Calculated properties

Calculations on CdCs₄F₆ in No. 167 with r2SCAN + SOC yield a valence spin splitting of 0.00 meV, a valence spin splitting coefficient α of 0.00 eV Å, a conduction spin splitting of 0.00 meV and a conduction spin splitting coefficient α of 0.00 eV Å.